Within DFT (PBEsol), La3SbBiAs in C2/c is found to have a volume of 32 Å³/atom.
Within DFT (PBEsol), Li2Cu2SeTe in P-6m2 is found to have a volume of 18 Å³/atom.
Al5PSb4 in No. 44 was studied in DFT (PBEsol), where its volume equals 27 Å³/atom.
Within DFT (LDA), Cd3SnTe4 in No. 121 is found to have a volume of 36 Å³/atom.